Computed values

compound  case  functional  remark  result
hydroxylated, reconstructed tetragonal SrTiO3(001) with a SrO termination, twofold Sr-bridging OH and lattice OH, following replacement of 3.3 OH per nm² by Br  surface area of 1.21 nm² per cell  r2SCAN+rVV10  -  initial mean Bader charge of surface Sr later bonded to 1 added Br 1.63 e; avg. Bader partial charge, surface Sr carrying 1 added Br, after modification 1.62 e; avg. Sr-O back bond length, surface before modification, intact bonds, surface Sr with 1 added Br 2.613 Å; average backbond length to O after the modification for surface Sr bound to 1 of the added Br (intact backbonds only) 2.619 Å
clean (2×2) adatom-reconstructed Si(111) surface, with rest atoms, after uptake of 2.6 I atoms/nm²  surface area of 1.53 nm² per cell  r2SCAN+rVV10  a rebuilt layer, which a real surface needn't reach  initial mean Bader charge of surface Si later bonded to 1 added I 0.05 e; avg. Bader partial charge, surface Si carrying 1 added I, after modification 0.42 e; pre-modification average Si–Si back-bond distance (bonds that remain unbroken) at surface Si sites that bind 1 added I 2.405 Å; average length of the unbroken Si–Si back bonds after surface modification, for surface Si atoms with 1 added I attached 2.410 Å